First-principles data

Formula, Space group, Method, Result
Ga2Ba2KF11, I4/mmm, GW (G₀W₀@HSE06), theoretical band gap 11.54 eV
wurtzite-stannite MgCu2SiS4, -, r²SCAN, formation energy -0.85 eV per atom